DFT results

r2SCAN on r2SCAN+rVV10 geometries predicts that a surface O atom (bonded to Si, and to Hf of the adsorbate; 0.4 Å below the adsorbate-free surface's top heavy atom) beside the adsorbed product of the step Hf-O-H* + ZrCl4 → Hf-O-ZrCl3* + HCl (earlier: HfCl4 binds at O-H and loses Cl as HCl, then H2O replaces the grafted group's Cl with OH, releasing HCl (three times)) on α-cristobalite SiO2(101) with 4.9 single silanols per nm² (coverage 0.61 per nm²) (remark: the product may have lower forms) has a ground-state partial charge on O from Bader analysis of -1.44 e and an atoms-in-molecules (AIM) charge on O with the core vacancy present and its charge counted of -0.82 e.

r2SCAN on r2SCAN+rVV10 geometries gives an O atom (bonded to H and O, and to Hf of the surface; donating an H bond to O) of intact adsorbed H2O2 on (-111)-oriented monoclinic HfO2 after surface hydroxylation (2.3 × 10¹⁴ terminal and 2.3 × 10¹⁴ bridging OH groups/cm²) (surface coverage 0.76 nm⁻²) (remark: less sure, as electrons probably drifted into a level that the hole pulls down) an atoms-in-molecules (AIM) charge on O with the core vacancy present and its charge counted of -0.44 e and an adsorbate Bader electron gain in the core-hole state (overstates charge transfer) of 0.28.

DFT-r2SCAN predicts that the (V_Al–Ga_Al) defect complex in alpha-Al2O3 (charge -3, atom: O with 2 Al at 1.76 to 1.83 Å and 1 Ga at 1.80 Å, 1.8 Å from the defect) has a ground-state q_Bader(O) of -1.52 e and an O Bader charge variation ΔQ with respect to the perfect lattice of 0.16 e.